We ran DFT (r2SCAN) on Pd3Pt3Au2 (C2/m) and found that its ⟨V$_{Bader}$⟩(Pd) is 14.5 Å3, its ⟨V$_{Bader}$⟩(Pt) is 16.4 Å3 and its ⟨V$_{Bader}$⟩(Au) is 16.4 Å3.
When triclinic C$_{10}$H$_9$BrO$_2$ (P$\bar{1}$, triclinic) is calculated with r2SCAN+rVV10, the electron effective mass m$_e$* at 17° from the (001) normal is 1.1 m0, the electron effective mass m$_e$* (18° off the b-axis) is 6.6 m0 and the effective mass m$_n$* for electrons 22° away from the a axis is 12 m0.
We ran r2SCAN+rVV10 on rhombohedral Y$_8$Ge$_3$BiTe$_4$ (R$\bar{3}$m, rhombohedral) and found that its Im ε$_{inter}$ at ħω = 3 eV is 8.1 and its Im ε$_{inter}$ at ħω = 5 eV is 10.
When cubic RhRuCrSi (F$\bar{4}$3m, cubic) is calculated with DFT (r2SCAN), the formation energy per atom is -0.48 eV atom⁻¹.
When monoclinic Pd$_6$Mg$_3$Sc (P2$_1$/m, monoclinic) is calculated with DFT (r2SCAN), the calculated E$_g$ is 0.00 eV.
We ran r2SCAN+rVV10 on monoclinic TmDy$_2$Cs$_3$Se$_6$ (C2/m, monoclinic) and found that its splitting of the top two valence bands is 0.00 eV.
We ran r2SCAN+rVV10 on C16H16N2O2Pd (P21/c) and found that its m$_e$* is 5.20 m0.
We ran r2SCAN+rVV10 on tetragonal Ga$_2$LiNaCl$_8$ (I$\bar{4}$m2, tetragonal) and found that its effective mass of holes in the a–b plane is 4.8 m0 and its effective mass of holes in the c direction is 3.8 m0.